HISS gives oxygen-site bromine in monoclinic hafnia (O site type: 3 × Hf at mean 2.08 Å, spin polarization 1 μB at q = 0 and 0 μB at q = -1) (remark: the host also self-traps holes; such values missed their lab check) an emission width at 0 K (hole capture at charge -1) of 0.47 eV.

r2SCAN predicts that a defect pair of a vacant aluminum site and aluminum-site yttrium in wurtzite aluminum nitride (total magnetic moment 2 μB for q = -1 and 1 μB for q = -2, metastable configuration at q = -2) (remark: such values missed their lab check) has an emission width at 0 K (electron capture at charge -1) of 0.44 eV and an emission width at 0 K (hole capture at charge -2) of 0.43 eV.

HISS gives Re on Si's site in beta-Si3N4 (P63/m) (net spin 0 μB at charge -3 and 1 μB at charge -4) (remark: one charge is never the lowest (negative U); an unsure charge correction; such values missed their lab check) an emission width at 0 K (hole capture at charge -4) of 0.53 eV.

HISS gives Au on Si's site next to In on Si's site in diamond cubic Si (Fd-3m) (net spin 2 μB at charge 0 and 1 μB at charge -1) (remark: the spin is unsure; such values missed their lab check) an emission width at 0 K (electron capture at charge 0) of 0.11 eV and an emission width at 0 K (hole capture at charge -1) of 0.11 eV.

HISS gives a defect pair of a vacant carbon site and silicon-site magnesium in 4H-silicon carbide (P6_3mc) (hexagonal (h) C site and quasicubic (k) Si site, spin moment 1 μB (q = -1) and 0 μB (q = -2), metastable at q = -1) (remark: such values missed their lab check) an emission width at 0 K (hole capture at charge -2) of 0.42 eV.

r2SCAN predicts that a vacant oxygen site in zircon-type hafnium orthosilicate (total magnetic moment 1 μB for q = +1 and 0 μB for q = 0) (remark: one charge is never the lowest (negative U); such values missed their lab check) has an emission width at 0 K (electron capture at charge +1) of 0.57 eV and an emission width at 0 K (hole capture at charge 0) of 0.57 eV.

HSE06 gives Bi on Si's site in α-quartz SiO2 (P3221) (net spin 0 μB at charge +1 and 1 μB at charge 0) (remark: such values missed their lab check) an emission width at 0 K (electron capture at charge +1) of 0.53 eV and an emission width at 0 K (hole capture at charge 0) of 0.57 eV.

DD-r²SCAN predicts that Mn on Ga's site next to a vacancy of Ga in wurtzite GaN (P63mc) (net spin 5 μB at charge 0 and 4 μB at charge -1) (remark: the spin is unsure; such values missed their lab check) has an emission width at 0 K (electron capture at charge 0) of 0.41 eV.

DD-r²SCAN gives a defect pair of a hydrogen interstitial and indium-site tungsten in InGaZnO4 (IGZO) (P2/m) (cation-ordered model, 6-fold O-coordinated In site, mean neighbour distance 2.19 Å, spin moment 1 μB at charge +3 and 2 μB at charge +2) (remark: the pair isn't bound at some charges; such values missed their lab check) an emission width at 0 K (hole capture at charge +2) of 0.50 eV.

HSE06 predicts that an oxygen divacancy in bixbyite indium(III) oxide (Ia-3) (total magnetic moment 1 μB for q = +3 and 0 μB for q = +2, metastable configuration at q = +3) (remark: one charge is never the lowest (negative U); the pair isn't bound at some charges; the host also self-traps holes; such values missed their lab check) has an emission width at 0 K (hole capture at charge +2) of 0.38 eV.

r2SCAN predicts that a vacancy of Ge next to interstitial F in zinc-blende SiGe (F-43m) (an ordered alloy, net spin 0 μB at charge +1 and 1 μB at charge 0) (remark: the same atoms are lower as another defect; one charge is never the lowest (negative U); one charge would lose its carrier to a band; such values missed their lab check) has an emission width at 0 K (electron capture at charge +1) of 0.09 eV.

DD-r²SCAN predicts that gallium-site copper in beta-gallium(III) oxide (C2/m) (Ga site type: 6 × O at mean 2.00 Å, spin polarization 3 μB at q = +1 and 2 μB at q = 0) (remark: such values missed their lab check) has an emission width at 0 K (electron capture at charge +1) of 0.59 eV.

DD-r²SCAN predicts that a vacancy of Zr in HfZrO4 (Pc) (net spin 1 μB at charge -1 and 0 μB at charge -2) (remark: such values missed their lab check) has an emission width at 0 K (electron capture at charge -1) of 0.63 eV.

HSE06 predicts that Te on O's site in monoclinic ZrO2 (P21/c) (on the O site with 3 Zr neighbours at a mean 2.09 Å, net spin 1 μB at charge +1 and 0 μB at charge 0) (remark: it has rearranged away from the named sites; one charge is never the lowest (negative U); such values missed their lab check) has an emission width at 0 K (electron capture at charge +1) of 0.50 eV.

r2SCAN predicts that aluminum-site ruthenium in corundum (aluminum oxide) (total magnetic moment 3 μB for q = +2 and 2 μB for q = +1) (remark: such values missed their lab check) has an emission width at 0 K (electron capture at charge +2) of 0.69 eV.